SrPd2Al(10-10) slab (R-3m), 10.0-Å-thick slab by optB88-vdW (remark: doubtful: it includes the strain energy of another functional's geometry) => surface energy per unit area 1.22 J/m2
TiWO3(001) slab (C2/m), 13.3-Å-thick slab by MS0 (remark: doubtful: it includes the strain energy of another functional's geometry) => surface energy per unit area 1.03 J/m2